According to dielectric-dependent r2SCAN hybrid on r2SCAN geometries, interstitial He at the Si core of the basal 30° Shockley partial in SiC (space group P63mc) (4H polytype, Burgers vector 1/3⟨1-100⟩, line along ⟨11-20⟩, glide plane (0001), core structure: glide set, with its core atoms paired along the line, one defect per 12.3 Å of line) (remark: the same calculation in r2SCAN missed its lab check in Si) has a binding energy to the dislocation (positive if they attract, charge 0) of 0.62 eV.

According to binary-encounter-Bethe (BEB) theory on G0W0 levels//ωB97X-D3(BJ), gaseous GaMe(Me-amd) (name: (N,N'-dimethylacetamidinato)(methyl)gallium) (remark: not checked against measurements) has an electron-impact ionization rate coefficient (Maxwellian electrons, kT = 2 eV) of 1.4e-15 m³/s, an electron-impact ionization rate coefficient (Maxwellian electrons, kT = 3 eV) of 7.3e-15 m³/s, an electron-impact ionization rate coefficient (Maxwellian electrons, kT = 5 eV) of 3.7e-14 m³/s and an electron-impact ionization rate coefficient (Maxwellian electrons, kT = 10 eV) of 1.7e-13 m³/s.